Calculated properties

Task: estimate the B1WC result for cadmium mercury zinc sulfide (CdHg2Zn2S5) in R3m.
Answer: calculated Eg 1.2 eV

Task: estimate the LMBJ result for WYBaKO6 in F-43m.
Answer: calculated Eg 3.8 eV

Q: What does DFT-HSE06 give for the Pt-Cu compound PtCu2 in P-62m (lattice fixed to that of NiCu2)?
A: The calculated Eg is 0.0 eV.

Task: estimate the DFT-HSE06 result for C15 ZrCo2 in Fd-3m (-1.6% uniaxial strain along [001]).
Answer: calculated Eg 0.0 eV

Task: estimate the DFT-HSE06 result for the Hg-Pt-Sn compound Hg3PtSn8 in Pm-3m.
Answer: calculated Eg 0.0 eV

Task: estimate the PBE0+SOC result for indium aluminum phosphide (InAl3P4) in Cm.
Answer: calculated Eg 2.8 eV

Q: What does DFT-HSE06 give for the Zn-Zr-Ni compound ZnZrNi2 in P4/mmm?
A: The calculated Eg is 0.0 eV.

Q: What does DFT (LDA) give for tantalum titanium antimonide (TaTiSb) in P4/nmm?
A: The calculated Eg is 0.0 eV.

Task: estimate the r2SCAN-L result for LaPd2Au4 in I4/mmm (on the lattice of SrPd2Au4).
Answer: calculated Eg 0.0 eV

Task: estimate the DFT-HSE06 result for the Ta-Rh-Pt compound TaRhPt in P63/mmc (lattice fixed to that of TaRhCo).
Answer: calculated Eg 0.0 eV

Q: What does SCAN+rVV10 give for MgPb2SnS4 in P2/m (+1.2% uniaxial strain along [100])?
A: The calculated Eg is 0.0 eV.

Q: What does DSH give for lithium iridium telluride (LiIrTe2) in R-3m?
A: The calculated Eg is 0.9 eV.